Simulation summary

crystal  space group  system  theory  remark  result
cubic Laves phase NbCr2  -  at 1.5 GPa  SCAN  -  near-Fermi-level density of states (DOS, window half-width ≈ 0.2 eV) 1.043 states/eV per atom
Zr4NbCN4  R3m  -  PBEsol  -  near-Fermi-level density of states (DOS, window half-width ≈ 0.2 eV) 0.317 states/eV per atom
CoNiCu  I4mm  -  r2SCAN  -  near-Fermi-level density of states (DOS, window half-width ≈ 0.2 eV) 0.739 states/eV per atom; Fermi velocity averaged over the Fermi surface 3.710 10⁵ m/s; spin polarization near E_F -57.53 %; largest atomic spin magnetic moment 1.934 μ_B; energy relative to the P4/nmm phase 56.25 meV/atom
TaTiMn4B2  Amm2  +2.4% uniaxial strain along [100]  SOGGA  -  near-Fermi-level density of states (DOS, window half-width ≈ 0.2 eV) 0.869 states/eV per atom; spin polarization near E_F -16.59 %; largest atomic spin magnetic moment 0.338 μ_B
V7Co  I4/mmm  -  HSE06  -  near-Fermi-level density of states (DOS, window half-width ≈ 0.2 eV) 0.606 states/eV per atom
theta-dinickel silicide  -  -  WC  -  near-Fermi-level density of states (DOS, window half-width ≈ 0.2 eV) 0.574 states/eV per atom
Y4SnTe4  C2/m  -  AM05  -  near-Fermi-level density of states (DOS, window half-width ≈ 0.2 eV) 0.125 states/eV per atom
Mg3La3Pt2Pd  P-62m  -  rVV10  -  near-Fermi-level density of states (DOS, window half-width ≈ 0.2 eV) 0.762 states/eV per atom
MgAg5P  P4/mmm  -  PBEsol  -  near-Fermi-level density of states (DOS, window half-width ≈ 0.2 eV) 0.333 states/eV per atom
VZr2TaSi4  Pmmm  at 12 GPa  WC  -  near-Fermi-level density of states (DOS, window half-width ≈ 0.2 eV) 0.462 states/eV per atom
CoNiAgCu  Pmm2  -1% uniaxial strain along [001]  HSE06  -  near-Fermi-level density of states (DOS, window half-width ≈ 0.2 eV) 0.307 states/eV per atom; spin polarization near E_F -34.53 %; largest atomic spin magnetic moment 2.187 μ_B
NbW2S6  Cm  -  MS2  doubtful: the average over energy may be far from the value at the Fermi level itself, and can even change the other way  near-Fermi-level density of states (DOS, window half-width ≈ 0.2 eV) 0.316 states/eV per atom
SbO2 (antimony dioxide)  I4_1/amd  on the lattice of BiO2  PBEsol  -  near-Fermi-level density of states (DOS, window half-width ≈ 0.2 eV) 0.208 states/eV per atom
Hf3RuC2N2  R-3m  -  PBEsol  doubtful: the k-mesh, or the interpolation on it, may be too coarse  near-Fermi-level density of states (DOS, window half-width ≈ 0.2 eV) 0.306 states/eV per atom
NbS2 (niobium(IV) sulfide)  R3m  -  GFN1-xTB (tight binding)  doubtful: it relaxed to a cell whose proportions differ from the given one's by over 8%  near-Fermi-level density of states (DOS, window half-width ≈ 0.2 eV) 1.178 states/eV per atom
NbSn2S6  C2/m  +3% uniaxial strain along [001]  r2SCAN+D3(BJ)  -  near-Fermi-level density of states (DOS, window half-width ≈ 0.2 eV) 0.196 states/eV per atom; elastic strain energy 1.742 meV/atom; uniaxial stress σ (positive in tension) 0.903 GPa
FeMnPt3Ni  P4mm  -  LDA  not the ground state  near-Fermi-level density of states (DOS, window half-width ≈ 0.2 eV) 1.442 states/eV per atom; spin polarization near E_F 17.70 %; largest atomic spin magnetic moment 2.687 μ_B; magnetocrystalline anisotropy energy (positive for an easy axis) 0.190 meV/atom; volumetric magnetocrystalline anisotropy K_mc (positive for easy axis, negative for easy plane) 2.269 MJ/m³; μ_orb of the most magnetic element 0.077 μ_B
Ru2Pt3Ag3  Pmm2  -  r2SCAN  -  near-Fermi-level density of states (DOS, window half-width ≈ 0.2 eV) 0.689 states/eV per atom; spin polarization near E_F -25.26 %; largest atomic spin magnetic moment 2.038 μ_B
Hf3Si2  P4/mbm  -  rev-vdW-DF2+U  -  near-Fermi-level density of states (DOS, window half-width ≈ 0.2 eV) 0.685 states/eV per atom
ScSe4  P4/mcc  -  PBEsol  -  near-Fermi-level density of states (DOS, window half-width ≈ 0.2 eV) 0.293 states/eV per atom
TiW2CrN2  P4mm  -  HSE06  -  near-Fermi-level density of states (DOS, window half-width ≈ 0.2 eV) 0.196 states/eV per atom
Co4Ag3Al  Cm  -  LDA  -  near-Fermi-level density of states (DOS, window half-width ≈ 0.2 eV) 1.012 states/eV per atom; spin polarization near E_F -60.79 %; largest atomic spin magnetic moment 1.542 μ_B
IrCu6  R-3m  +0.5% uniaxial strain along [0001]  PBEsol  -  near-Fermi-level density of states (DOS, window half-width ≈ 0.2 eV) 0.410 states/eV per atom; elastic strain energy 0.211 meV/atom; uniaxial stress σ (positive in tension) 1.454 GPa
TaCo  Pm-3m  -  r2SCAN  not the ground state  near-Fermi-level density of states (DOS, window half-width ≈ 0.2 eV) 0.307 states/eV per atom; Fermi velocity averaged over the Fermi surface 4.678 10⁵ m/s; spin polarization near E_F 37.88 %; largest atomic spin magnetic moment 1.681 μ_B; μ_orb of the most magnetic element 0.099 μ_B